cubic MoAg$_6$ [Fm-3m], under uniaxial strain of -1.5% in the [111] direction / PBEsol / net spin moment: 0.57 μB per atom
MgMn6Sn6 [P6/mmm], spins ferromagnetic / LDA / net spin moment: 1.02 μB per atom
tetragonal Fe$_6$PtNi [P4/mmm], uniaxial strain ∥ [110]: +1.5%, transverse dimensions constant / PBEsol / net spin moment: 2.14 μB per atom
Pb2FeNbO6 [P4/mmm] / r2SCAN+rVV10 / net spin moment: 0.48 μB per atom
tetragonal TiW$_3$Co$_8$ [P-4m2], same cell size and shape as TiNb$_3$Co$_8$ / PBE (remark: doubtful: the run may have ended in a false, metastable or unconverged electronic or spin state) / net spin moment: 0.00 μB per atom
rhombohedral AgFeC$_2$O$_6$ [R-3] / r2SCAN (remark: not the ground state) / net spin moment: 0.50 μB per atom
Sb2RuAlO6 [C2/m], at 12 GPa / RPBE / net spin moment: 0.06 μB per atom
rhombohedral Sr$_7$NiPt$_2$O$_{12}$ [R32] / PBE+U / net spin moment: 0.09 μB per atom